crystal & space group & method & AFQMC correction to the cohesive energy [eV per atom] \\
\hline
CsCl-type CsBr & - & AFQMC on cohesion (against r²SCAN) & 0.11 \\
Sr2NI & R-3m & AFQMC on cohesion (against r²SCAN+rVV10) & -0.20 \\
KNa2PS4 & I-42m & AFQMC on cohesion (against r²SCAN+rVV10) & -0.03 \\
delafossite CuAlO2 & R-3m & AFQMC on cohesion (against r²SCAN) & -0.05 \\
rock-salt AgI & - & AFQMC on cohesion (against r²SCAN+rVV10) & -0.11 \\
RbKO & F-43m & AFQMC on cohesion (against r²SCAN+rVV10) & -0.10 \\
PbCdTeO6 & P312 & AFQMC on cohesion (against r²SCAN) & 0.05 \\
InPS4 & I-4 & AFQMC on cohesion (against r²SCAN+rVV10) & -0.05 \\
RbAgH2 & I-42d & AFQMC on cohesion (against r²SCAN) & -0.03 \\
Be3As2 & I-42d & AFQMC on cohesion (against r²SCAN+rVV10) & -0.26 \\
α-NaAlO2 & - & AFQMC on cohesion (against r²SCAN) & 0.02 \\
ilmenite-type AgSbO3 & - & AFQMC on cohesion (against r²SCAN) & -0.04 \\